Computed values

gamma-cuprous iodide (space group F-43m) by GGA-PBEsol => energy of formation -0.28 eV per atom [measured: formation enthalpy = -68 kJ/mol (zincblende)]
tetragonal HgNa2SI (space group P4/mmm) by GGA-PBE => energy of formation -0.83 eV per atom
tetragonal WTeMo2O12 (space group P4) by GGA-PBEsol => energy of formation -1.72 eV per atom
InAl5Te3Se3, nanosheet by LDA (remark: doubtful: it includes the strain energy of another functional's geometry) => energy of formation -0.42 eV per atom
monoclinic ordered W0.75Mo0.25S1.25Se0.75 (space group Pm) by rev-vdW-DF2 => energy of formation -0.84 eV per atom
PtNiGeSi (space group Pmm2) by WC (remark: doubtful: it includes the strain energy of another functional's geometry) => energy of formation -0.38 eV per atom
Au2AgPd5In2 (space group Pm) by GGA-PBEsol => energy of formation -0.16 eV per atom
AgCuAl (space group Imm2) by r²SCAN+rVV10 (remark: doubtful: it includes the strain energy of another functional's geometry) => energy of formation -0.09 eV per atom
monoclinic AlGaSeS2 (space group Cm) by rev-vdW-DF2 (remark: doubtful: it includes the strain energy of another functional's geometry) => energy of formation -0.84 eV per atom
tetragonal InY3PN3 (space group P4/mmm) by SevenNet-0 (machine-learned potential) => energy of formation -0.98 eV per atom
monoclinic Au2P3 (space group C2/m) by SCAN (remark: doubtful: it includes the strain energy of another functional's geometry) => energy of formation -0.20 eV per atom [measured: formation enthalpy = -97.5 kJ/mol, or -0.202 eV/atom (one of two discordant reported values)]
Be2YN2Br (space group P-6m2) by PET-OMat-S (machine-learned potential) => energy of formation -0.87 eV per atom
cubic SrF2 (space group Fm-3m) by GGA-PBEsol => energy of formation -4.11 eV per atom [measured: formation enthalpy = -1216.3 kJ/mol (298 K)]
HfMoCN (space group P3m1) by LDA (remark: doubtful: it includes the strain energy of another functional's geometry) => energy of formation -0.98 eV per atom
SbScSeTe2 (space group R3m) by PBE+D3(BJ) => energy of formation -0.77 eV per atom
monoclinic AlGa2BAs4 (space group Pm) by GGA-PBE => energy of formation -0.19 eV per atom